According to r²SCAN molecular dynamics, the recoil ejection of F from the surface of initially bare TiN(100), then modified (N replaced by 3 F: 1.4 per nm²) (kick along the outward normal to the F atom, which has 5 F-Ti bonds to the surface and lies 2.01 Å below the highest atom, 0.71 nm² cell at 0 K, one trajectory after a recoil of 9.946 eV) has a rise of the F (at 50.36 fs) of 3.57 Å, a rise of the F (at 60.09 fs) of 4.01 Å and a rise of the F (at 72.62 fs) of 4.55 Å.